Calculated properties

LiBiCl$_6$ (space group R$\bar{3}$)
functional: PET-MAD-S 1.6 (machine-learned potential)
bulk modulus: 15 GPa

TiCrCo$_4$ (space group F$\bar{4}$3m), (001) biaxial strain, ε = -2.25%
functional: DFT-PBE
density of states within about 0.2 eV of the Fermi level: 1.428 states/eV per atom
spin polarisation near the Fermi level: -13.54 %
largest spin moment on one atom: 2.294 μB
energy relative to the unstrained cell: 10.83 meV/atom
mean in-plane stress, positive in tension: -6.510 GPa

Na$_4$FeO$_3$ (space group Cc), +1% uniaxial deformation along [001]
functional: DFT-PBEsol
electron effective mass: 0.45 m_e

Ti$_5$CN$_4$ (space group R$\bar{3}$m), (0001) biaxial strain, ε = +2%
functional: DFT-PBEsol
strain normal to the (0001) plane: -1.292 %

GeBi$_2$Se$_2$Te$_2$, freestanding sheet
functional: GLLB-SC
theoretical smallest direct gap: 0.593 eV

BaAg$_2$TiSe$_4$ (space group I222), (001) biaxial strain, ε = +1%
functional: PET-MAD-S 1.6 (machine-learned potential)
volume: 27.5 Å³/atom

γ-Co$_2$SiO$_4$, spins antiparallel between neighbouring (001) planes
functional: DFT-PBE
largest spin moment on one atom: 2.536 μB
energy relative to the ferromagnetic start: 153.6 meV per Co atom
experiment: Co2SiO4 (Pnma): ordered moment = 3.9 μB (for Co, 4.2 K, Co1 (4a) site, neutron diffraction)

Ga$_5$AlP$_3$As$_3$ (space group Pmm2), +2% uniaxial deformation along [001]
functional: DFT-PBE
hole mass (harmonic mean over directions): 0.168 m_e